Simulation summary

RPBE on rescaled r²SCAN geometries predicts that an isolated [100] wire in vacuum, 0.42 nm in diameter, of orthorhombic ZrSi₂ (space group Cmcm, No. 63) (longitudinal transport at 300 K, one 3-atom ZrSi₂ unit per period) (remark: not checked against measurements; another spin state competes) has a ballistic conductance of 1.38 G₀, a Sharvin conductance per unit area of 0.773 ×10¹⁵ S/m², a per-area ballistic conductance ratio (G/A)/(G/A)_bulk of 2.26, an electrical conductivity normalized to the bulk value for the same constant relaxation time of 1.70 and a percentage of ballistic conductance carried by majority-spin electrons of 63 %.
HSE06+D3(BJ)//r²SCAN+rVV10 gives a supported Au_6 cluster on NH₂- and NH-covered β-Si₃N₄(10-10) (4.5 and 4.5 per nm², respectively) (prior to any reaction with the substrate) (remark: the same calculation in r2SCAN+rVV10 missed its lab check) a relative energy of the upright or heaped isomer with respect to the flat-lying isomer of 0.16 eV.
rev-vdW-DF2//r²SCAN+rVV10 gives the etch step (*Ge)2(*GeH)GeH + Br(g) → (*Ge)2(*GeH)Ge• + HBr(g) (Br• taking H) on dimerized Ge(100)-(2×1) with one terminal Ge-H bond per dimer atom (simulation box with 1.28 nm² in-plane area) (remark: not checked against measurements; a state is metallic, and so sensitive to the k-mesh; the gas has taken charge in one state, which semilocal DFT tends to put too low; without the halogen atom's spin-orbit coupling) an energy of adsorption before reaction (negative = favourable) of -1.69 eV.
harmonic transition-state theory on optB88-vdW//rev-vdW-DF2 gives CH₃OH* dissociation into CH₃* and OH* on Ru(0001) with 5.9 preadsorbed C₂H₅ per nm² (slab area 1.02 × 10⁻¹⁴ cm² per cell) (remark: the same calculation in rev-vdW-DF2 missed its lab check on clean surfaces' barriers; the program warned about an electronic state; a lower path, on which other bonds change too, may exist) a log10 k_f(200 °C) in s⁻¹ of -9.8, a log10 k_f(300 °C) in s⁻¹ of -6.0, a log10 k_f(400 °C) in s⁻¹ of -3.3, a base-10 logarithm of the per-site reverse rate constant in s⁻¹ at 300 °C and unit coverages of -6.4 and a base-10 logarithm of the reaction probability per incident gas molecule at 300 °C, if not blocked by the layer of -18.3.
RPBE gives hexagonal Co (space group P6₃/mmc, No. 194) ([0001] tensile test under a steady hydrostatic tensile preload of 2 GPa, otherwise free to deform, stress and strain zeroed after preloading) (remark: past the first instability in PBEsol) a tensile stress (true) at 27.5% extension of 30.3 GPa, a tensile stress (true) at 30% extension of 30.0 GPa and a tensile stress (true) at 32.5% extension of 29.6 GPa.
HSE gives Al on Si's site next to As on Si's site in α-quartz SiO2 (space group P3221) (in its lowest form at each charge) (remark: the supercell may bias an open shell's anisotropy; not checked against measurements) an E_f(strained) − E_f(unstrained) for q = +1 at E_F = E_VBM, hydrostatic ΔV/V_0 = -1.5% of 7 meV, an E_f(strained) − E_f(unstrained) for q = +1 at E_F = E_VBM, hydrostatic ΔV/V_0 = +1.5% of -1 meV, a strain-induced shift in formation energy under -2% in-plane biaxial strain on (001), q = +1, E_F = E_VBM of -2 meV, a strain-induced shift in formation energy under +2% in-plane biaxial strain on (001), q = +1, E_F = E_VBM of 24 meV, a change in defect formation energy at -1% strain under uniaxial stress along [100] for charge state +1, most favorable orientation, Fermi level at the VBM of -12 meV and a change in defect formation energy at +1% strain under uniaxial stress along [100] for charge state +1, most favorable orientation, Fermi level at the VBM of 3 meV.
DD-PBE0 predicts that N on O's site in amorphous Ga-Zn oxide (Ga:Zn = 1:2) (mean over sites) (remark: a learned potential made the glass; not checked against measurements, and a related check on crystals missed) has an energy change on filling the oxygen vacancy from ½N₂ (charge 0 before and -1 after, Fermi level at the conduction band edge, negative if favourable) of -0.61 eV and an energy change on filling the oxygen vacancy from ½N₂ (charge +2 before and -1 after, Fermi level at the conduction band edge, negative if favourable) of -2.57 eV.
RPBE//rev-vdW-DF2 predicts that additional N adatom on Ir(111) already carrying 5.8 N atoms/nm² (slab area 1.03 × 10⁻¹⁴ cm² per cell) (remark: the same calculation in rev-vdW-DF2 missed its lab check on clean surfaces) has a formation energy w.r.t. NH₃(g) + H₂(g) of 1.83 eV and an adsorption energy difference from the bare surface (positive if weaker) of 0.92 eV.
RPBE//r²SCAN+rVV10 gives the reaction TiCl3* → TiCl2* + Cl* (further dissociation; following TiCl4 → TiCl3* + Cl*; the grafted Ti is bonded to four W of the surface) on W(110) surface, no adsorbates or surface termination groups (slab model with a 1.13 nm² lateral cell) (remark: not checked against measurements; the starting surface has a lower form) a net energy change on reaction, ΔE of 0.03 eV and an E_rxn to the product, at the best site located of -0.23 eV.
DD-RSH-CAM predicts that interstitial Au in MgZn7Se8 (space group F-43m) (an ordered alloy) (remark: a lower state may be missing; spin-orbit coupling matters here, and is left out; less sure for a partly filled d or f shell; a charge may not be stable; this method missed its lab check) has an E(+1/0) - E_VBM of 2.82 eV, an E_CBM - E(+1/0) of 0.38 eV, an E(0/−1) - E_VBM of 3.02 eV and an E_CBM - E(0/−1) of 0.18 eV.
HSE gives a substitutional Y impurity at the Hf site (YHf) in ferroelectric orthorhombic HfO₂ (charge 0, spin 1/2, about C1 symmetry, nucleus: Hf with 7 O at 2.05 to 2.20 Å, 3.18 Å from the atom with the most spin) (remark: a lower, rearranged state exists; the defect's images may have set the spin's place; the electron may be partly the host's own; the isotropic part lacks core polarization) a principal component of A(¹⁷⁷Hf) with the smallest absolute value of -6.78 MHz, a principal component of A(¹⁷⁷Hf) with the second-largest magnitude of -7.17 MHz and a ¹⁷⁷Hf A-tensor eigenvalue of largest magnitude of -7.73 MHz.
r²SCAN-D4/SMD//B3LYP-D4 predicts that the formation of SiH(OH)(NH₂)₂ and H₂ from SiH₂(NH₂)₂ and H₂O in aqueous solution (1 M undissociated species in pure water, implicit solvent only) (remark: checked against only a few measurements) has a Gibbs free energy change for the reaction at 25 °C of -94.9 kJ mol⁻¹.
r²SCAN gives a substitutional Ca impurity at the Si site (CaSi) in tetragonal WSi₂ (space group I4/mmm, No. 139) (chemical-potential range limited by precipitation of the pure elements or by vacancies forming spontaneously, without other compounds as competing phases) (remark: not checked against measurements; may not be converged with the cell's size) a defect formation energy of dissolved Ca, W-rich chemical potentials, bulk Ca reference of 3.43 eV and a defect formation energy of dissolved Ca, Si-rich chemical potentials, bulk Ca reference of 3.89 eV.
r²SCAN + one-dimensional multiphonon theory with HSE06 coupling gives a substitutional Os impurity at the Zn site (OsZn) in wurtzite ZnO (space group P6₃mc, No. 186) (μ_tot(q = +3) = 1 μB, μ_tot(q = +2) = 0 μB) (remark: the carrier changes its orbital on the way; from an extrapolated curve; other routes probably dominate; depends on where the coupling is taken; such values missed their lab check badly, and real capture can be far faster) a direct multiphonon-emission cross section for conduction-band electron capture at room temperature, q = +3 of 2.2e-15 cm².
r²SCAN+rVV10 gives polar orthorhombic (Pca21) HfO2 with Mg on 6.25% of the cation sites and Mo on 6.25% of the cation sites (stress-free, one quasi-random Hf28Mg2Mo2O64 cell, uniform polarization reversal through the tetragonal structure) (remark: this method missed its lab check; the tetragonal structure is distorted; real films switch at far lower fields) an intrinsic coercive field for forward switching, from the steepest slope of the energy path of 13.5 MV/cm and an intrinsic E_c from the steepest slope of the path (backward) of 13.9 MV/cm.
r²SCAN predicts that an O atom (bonded to 3 In; to 3 In and 1 Zn without the defect; 2.60 Å from the defect) at an O vacancy (charge 0; the missing O was bonded to 1 In and 2 Zn; nearest metals In at 1.2 Å, Zn at 1.8 Å, Zn at 1.8 Å, In at 3.4 Å and Zn at 3.5 Å) in amorphous indium-zinc oxide (1:1 In:Zn) (remark: such values missed their lab check; a learned potential made the glass) has a ¹⁷O quadrupole coupling constant (C_Q) of 4.56 MHz and an EFG asymmetry parameter η of 0.34.